Computed values

DFT (r2SCAN) run on cubic Ni5Ta (F-43m, #216), -2.4% uniaxial deformation along [111] finished: lowest zone-center optical phonon frequency (negative if imaginary) = 101.4 1/cm
DFT (r2SCAN) run on orthorhombic MoNbSi4Ti2 (Pmm2, #25) finished: lattice parameter a = 2.996 Å, b-axis length = 8.074 Å, lattice constant c = 5.000 Å, mass density = 5.449 g/cm^3, average nearest-neighbor distance ⟨d_NN⟩ = 2.613 Å
r2SCAN+D3(BJ) run on rhombohedral CuTe2Y (R3m, #160) finished: cell volume per atom = 32.2 A^3/atom
DFT (r2SCAN) run on monoclinic Al2CuISe3 (Cm, #8), under 4 GPa pressure finished: cell volume per atom = 23.5 A^3/atom
DFT (r2SCAN) run on orthorhombic Al2GaLaPd (Imm2, #44) finished: electronic DOS in a window of about ±0.2 eV centered on the Fermi energy = 0.446 states/eV per atom, intraband plasma frequency ω_p (isotropic average) = 4.638 eV, product of resistivity and electron mean free path, averaged over directions = 14.55 10⁻¹⁶ Ω m²
DFT (PBEsol) run on orthorhombic Ta2O5 (tantalum pentoxide) (Cmmm, #65), strained +2.4% in shear between [100] and [010] finished: strain-induced change in total energy = 0.347 meV per atom, shear stress τ = 0.342 GPa
PET-OMAD-S (machine-learned potential) run on YScCS (P-6m2) finished: ΔH_f = -1.35 eV/atom
DFT (r2SCAN) run on tetragonal WGe2 (tungsten digermanide) (I4/mmm, #139), -0.75% uniaxial deformation along [100] finished: lattice constant c = 8.191 Å, mass density = 12.15 g/cm^3, average nearest-neighbor distance ⟨d_NN⟩ = 2.671 Å, shortest Ge–X distance (X in the first shell) = 2.659 Å, longest Ge bond length in the first coordination shell = 2.766 Å, mean transverse strain ε_trans = 0.175 % [observed: WGe2 (MoSi2 type, I4/mmm): a = 3.337, c = 8.276 Å (W-rich limit of homogeneity range, quenched from 77 kbar synthesis, X-ray powder diffraction); unstrained WGe2 (MoSi2 type, I4/mmm): density = 12.1 g/cm³ (X-ray density, Ge-rich limit of homogeneity range, X-ray powder diffraction)]